DFT results

r²SCAN gives the titanium–oxygen complex (Ti_{Zr}–O_{i}) in m-zirconia (lowest-energy configuration for each charge state) (remark: not checked against measurements) a relaxation volume (charge state -2, electron reservoir at the VBM) of -1.6 Å3, a V_rel (q = -2, EF = CBM) of -1.9 Å3, a strain derivative of the defect formation energy, dE_f/dε, for biaxial tension in the (001) plane, q = -2, EF at the VBM of 99 meV/% and a dE_f/dε (uniaxial stress ∥ [100], tensile ε > 0, q = -2, EF = E_VBM) of 24 meV/%.
DD-r2SCAN predicts that the fluorine–gallium complex (F_{C}–Ga_{Si}) in 4H-silicon carbide (P63mc, No. 186) (lowest-energy configuration for each charge state) (remark: not checked against measurements) has a relaxation volume (charge state +2, electron reservoir at the VBM) of 6.9 Å3, a V_rel (q = +2, EF = CBM) of 7.9 Å3, a strain derivative of the defect formation energy, dE_f/dε, for biaxial tension in the (001) plane, q = +2, EF at the VBM of -225 meV/%, a strain sensitivity of the defect formation energy under [100] uniaxial tensile stress, signed minimum over orientations (q = +2, Fermi level at VBM) of -91 meV/% and a formation energy change per unit tensile strain under [100] uniaxial stress, highest value over orientations, q = +2, EF at the valence band maximum of -88 meV/%.
r²SCAN predicts that In on Hf's site next to a vacancy of O in monoclinic HfO2 (P21/c) (in its lowest form at each charge) (remark: not checked against measurements) has a relaxation volume (charge state -1, electron reservoir at the VBM) of 1.3 Å3, a V_rel (q = -1, EF = CBM) of 0.4 Å3, a strain derivative of the defect formation energy, dE_f/dε, for biaxial tension in the (001) plane, q = -1, EF at the VBM of -12 meV/% and a dE_f/dε (uniaxial stress ∥ [100], tensile ε > 0, q = -1, EF = E_VBM) of -15 meV/%.
r²SCAN predicts that the fluorine–germanium complex (F_{N}–Ge_{Ga}) in wurtzite gallium nitride (P63mc, No. 186) (lowest-energy configuration for each charge state) (remark: not checked against measurements) has a relaxation volume (charge state +1, electron reservoir at the VBM) of 6.1 Å3, a V_rel (q = +1, EF = CBM) of 11.8 Å3, a strain derivative of the defect formation energy, dE_f/dε, for biaxial tension in the (001) plane, q = +1, EF at the VBM of -169 meV/%, a strain sensitivity of the defect formation energy under [100] uniaxial tensile stress, signed minimum over orientations (q = +1, Fermi level at VBM) of -78 meV/% and a formation energy change per unit tensile strain under [100] uniaxial stress, highest value over orientations, q = +1, EF at the valence band maximum of -16 meV/%.
r²SCAN gives Au on Si's site next to interstitial vanadium (V, which isn't a vacancy) in diamond cubic Si (Fd-3m) (in its lowest form at each charge) a relaxation volume (charge state -1, electron reservoir at the VBM) of 8.0 Å3, a V_rel (q = -1, EF = CBM) of 10.9 Å3, a strain derivative of the defect formation energy, dE_f/dε, for biaxial tension in the (001) plane, q = -1, EF at the VBM of -62 meV/%, a strain sensitivity of the defect formation energy under [110] uniaxial tensile stress, signed minimum over orientations (q = -1, Fermi level at VBM) of -55 meV/% and a formation energy change per unit tensile strain under [110] uniaxial stress, highest value over orientations, q = -1, EF at the valence band maximum of -2 meV/%.
r²SCAN predicts that the gallium–hydrogen complex (Ga_{Al}–H_{i}) in alpha-alumina (R-3c, No. 167) (lowest-energy configuration for each charge state) (remark: not checked against measurements) has a relaxation volume (charge state +1, electron reservoir at the VBM) of 6.0 Å3, a V_rel (q = +1, EF = CBM) of 13.9 Å3, a strain derivative of the defect formation energy, dE_f/dε, for biaxial tension in the (001) plane, q = +1, EF at the VBM of -56 meV/%, a strain sensitivity of the defect formation energy under [100] uniaxial tensile stress, signed minimum over orientations (q = +1, Fermi level at VBM) of -53 meV/% and a formation energy change per unit tensile strain under [100] uniaxial stress, highest value over orientations, q = +1, EF at the valence band maximum of 4 meV/%.
r²SCAN predicts that the nitrogen–yttrium complex (N_{O}–Y_{Hf}) in zircon-type hafnium silicate (lowest-energy configuration for each charge state) (remark: the pair may not be bound; not checked against measurements) has a relaxation volume (charge state -2, electron reservoir at the VBM) of 13.1 Å3, a V_rel (q = -2, EF = CBM) of 5.2 Å3, a strain derivative of the defect formation energy, dE_f/dε, for biaxial tension in the (001) plane, q = -2, EF at the VBM of -226 meV/%, a strain sensitivity of the defect formation energy under [100] uniaxial tensile stress, signed minimum over orientations (q = -2, Fermi level at VBM) of -113 meV/% and a formation energy change per unit tensile strain under [100] uniaxial stress, highest value over orientations, q = -2, EF at the valence band maximum of -102 meV/%.
r²SCAN gives the bismuth–hydrogen complex (Bi_{Ge}–H_{i}) in germanium-I (lowest-energy configuration for each charge state) a relaxation volume ΔV_rel of the 0 charge state of 19.8 Å3, a slope of the defect formation energy versus biaxial strain in the (001) plane (tensile positive) for charge state 0 of -115 meV/%, a rate of change of the formation energy with uniaxial-stress tensile strain along [110], q = 0, lowest value over orientations of -66 meV/% and a rate of change of the formation energy with uniaxial-stress tensile strain along [110], q = 0, highest value over orientations of -47 meV/%.
DD-r2SCAN predicts that the beryllium–nitrogen complex (Be_{C}–N_{C}) in carbon (Fd-3m, No. 227) (lowest-energy configuration for each charge state) has a relaxation volume (charge state -1, electron reservoir at the VBM) of 3.0 Å3, a V_rel (q = -1, EF = CBM) of 2.1 Å3, a strain derivative of the defect formation energy, dE_f/dε, for biaxial tension in the (001) plane, q = -1, EF at the VBM of -158 meV/%, a strain sensitivity of the defect formation energy under [110] uniaxial tensile stress, signed minimum over orientations (q = -1, Fermi level at VBM) of -83 meV/% and a formation energy change per unit tensile strain under [110] uniaxial stress, highest value over orientations, q = -1, EF at the valence band maximum of -73 meV/%.
r²SCAN predicts that the tin–vacancy complex (Sn_{In}–V_{In}) in ZB indium phosphide (lowest-energy configuration for each charge state) has a relaxation volume (charge state -1, electron reservoir at the VBM) of -17.7 Å3, a V_rel (q = -1, EF = CBM) of -31.4 Å3, a minimum dE_f/dε over defect orientations for biaxial tensile strain in the (001) plane, q = -1, EF at the VBM of 48 meV/%, a biaxial strain coefficient of the defect formation energy ((001) plane, tensile positive), highest value over all orientations, charge state -1, Fermi energy at the valence-band edge of 79 meV/%, a strain sensitivity of the defect formation energy under [110] uniaxial tensile stress, signed minimum over orientations (q = -1, Fermi level at VBM) of 19 meV/% and a formation energy change per unit tensile strain under [110] uniaxial stress, highest value over orientations, q = -1, EF at the valence band maximum of 55 meV/%.
HSE predicts that La on Ca's site next to Na on Ca's site in CaF2 (Fm-3m) (in its lowest form at each charge) (remark: not checked against measurements) has a relaxation volume (charge state -1, electron reservoir at the VBM) of 16.4 Å3 and a V_rel (q = -1, EF = CBM) of 4.2 Å3.
DD-r2SCAN gives Co on Y's site in cubic Y2O3 (Ia-3) (in its lowest form at each charge) (remark: not checked against measurements) a relaxation volume ΔV_rel of the 0 charge state of -13.0 Å3.